Simulation summary

Ir₄Bi₄SeS₃ [R3, No. 146] by r²SCAN → calculated band gap 0.88 eV
VIr₂Rh [P4/mmm, No. 123] by HSE → elastic Debye temperature 520.2 K
NaLiAu₂F₈ [C2/m, No. 12], (001) biaxial strain, ε = +2.4% by GGA-PBEsol → volume 14.9 Å³/atom
Ti₄C₃N [Cmmm, No. 65] by r2SCAN+SOC → volume 10.0 Å³/atom